Computed values

Formula  Symmetry  System  Theory  Remark  ²⁷Al quadrupolar coupling constant [MHz]  Site spin magnetisation (Voronoi-cell integration) [electrons]
wurtzite AlN  P63mc  Be on Al's site next to C on N's site, charge +1, spin 1/2, about Cs symmetry, nucleus: Al with 4 N at 1.88 to 1.90 Å, 4.93 Å from the atom with the most spin, mean of 2 alike  PBEsol on HSE06 geometries  this charge is never the stable one  1.86  0.005